With HSE06, we obtain for Si4O7S2 [C2] a calculated direct gap Eg^dir of 3.31 eV.
Calculations on SrMg₂Cl₆ [P3̄1m] with r2SCAN yield an atomic volume of 25.3 A^3/atom.
With r2SCAN, we obtain for Lu₃Al₃V₂O₁₂ [Ia3̄d] a crystal density of 6.79 g/cc, a ΔE vs. competing phases of 12 meV/atom and a cohesive energy of the solid of 6.73 eV per atom.
Calculations on BeSi₄O₉ [C2] with HSEsol yield a calculated direct gap Eg^dir of 7.73 eV, a crystal density of 2.66 g/cc and a ΔE vs. competing phases of 32 meV/atom.